First-principles data

DFT-r2SCAN gives cubic Ni7Ge (space group Fm-3m) a density of states at the Fermi level of 0.85 per eV per atom.
DFT-r2SCAN predicts that orthorhombic V2MnAl (space group Immm) has a density of states at the Fermi level of 0.85 per eV per atom.
DFT-r2SCAN predicts that rhombohedral Sr7Nb6O21 (space group R-3) has a density of states at the Fermi level of 0.12 per eV per atom.
r2SCAN+rVV10 gives orthorhombic La2NiSb (space group Pnma) a density of states at the Fermi level of 0.29 per eV per atom.
DFT-r2SCAN predicts that Cs2KPa2O7 (space group I4/mmm) has a density of states at the Fermi level of 0.43 per eV per atom.
DFT-r2SCAN predicts that tetragonal Sc3Sn2 (space group P4/mbm) has a density of states at the Fermi level of 0.96 per eV per atom.
DFT-r2SCAN predicts that orthorhombic Hf3NiPt2GaAl2 (space group Amm2) has a density of states at the Fermi level of 0.20 per eV per atom.
DFT-r2SCAN predicts that monoclinic Pd4PtBi2 (space group C2/m) has a density of states at the Fermi level of 0.39 per eV per atom.
DFT-r2SCAN predicts that monoclinic V5Ru2 (space group C2/m) has a density of states at the Fermi level of 0.61 per eV per atom.
DFT-r2SCAN predicts that tetragonal Mg6RhPd (space group I4/mmm) has a density of states at the Fermi level of 0.34 per eV per atom.
DFT-r2SCAN gives tetragonal SrLa2Zn (space group P4mm) a density of states at the Fermi level of 0.94 per eV per atom.
DFT-r2SCAN gives tetragonal Ca2PdPt3Ga4 (space group P-4m2) a density of states at the Fermi level of 0.48 per eV per atom.
DFT-r2SCAN predicts that monoclinic Pt4Au2Si7 (space group C2/m) has a density of states at the Fermi level of 0.16 per eV per atom.
DFT-r2SCAN predicts that rhombohedral SrPd4Cu2Ga (space group R-3m) has a density of states at the Fermi level of 0.26 per eV per atom.
DFT-r2SCAN gives cubic CuNiCr4Se8 (space group F-43m) a density of states at the Fermi level of 0.36 per eV per atom.
DFT-r2SCAN gives tetragonal PrFe4B4 (space group P42/n) a density of states at the Fermi level of 0.43 per eV per atom.
DFT-r2SCAN gives tetragonal YSc2AgC (space group P4/mmm) a density of states at the Fermi level of 0.53 per eV per atom.
DFT-r2SCAN gives monoclinic MgAg6In5 (space group C2/m) a density of states at the Fermi level of 0.35 per eV per atom.
DFT-r2SCAN predicts that tetragonal ordered BaGa0.5Al3.5 (space group P-4m2) has a density of states at the Fermi level of 0.22 per eV per atom.
r2SCAN+rVV10 gives rhombohedral CrZr3S8 (space group R-3m) a density of states at the Fermi level of 0.54 per eV per atom.
DFT-r2SCAN predicts that tetragonal LaFe2SiP (space group I4mm) has a density of states at the Fermi level of 0.37 per eV per atom.
DFT-r2SCAN gives orthorhombic MoPt5 (space group Cmmm) a density of states at the Fermi level of 0.96 per eV per atom.
DFT-r2SCAN predicts that CoCrN2 (space group R3m) has a density of states at the Fermi level of 0.44 per eV per atom.
DFT-r2SCAN predicts that tetragonal Zr5RhZn4 (space group P4/mmm) has a density of states at the Fermi level of 0.42 per eV per atom.